DFT results

Compound; Symmetry; Functional; Electronic density of states near the Fermi level (within about 0.2 eV) [states/eV per atom]
ZrVW; Imma; BEEF-vdW; 1.228